First-principles data

| Crystal | Space group | Method | Result |
|---|---|---|---|
| GaCu2Ag | No. 123 | DFT-PBEsol | theoretical density 9.342 g/cm³; average nearest-neighbor distance ⟨d_NN⟩ 2.618 Å; mean distance between the gallium site and the 12 closest atoms 2.691 Å |
| CoNi5Al2 | No. 139 | EAM (force field) | modulus of rigidity (Hill average) 42.43 GPa; polycrystalline Young's modulus (Hill) 113.5 GPa; single-crystal elastic constant C11 186.8 GPa; single-crystal elastic constant C12 59.85 GPa; single-crystal elastic constant C13 101.2 GPa; single-crystal elastic constant C33 146.7 GPa |